Computed values

Task: estimate the DD-RSH-CAM result for scandium-site sodium in monoclinic scandium aluminum nitride (ScAl7N8) in Cm (an ordered alloy).
Answer: r_min(Na–N), charge state q = +1 2.18 Å, distance of the Na atom from the lattice site, charge +1 0.06 Å, r_min(Na–N), charge state q = 0 2.14 Å and distance of the Na atom from the lattice site, charge 0 0.07 Å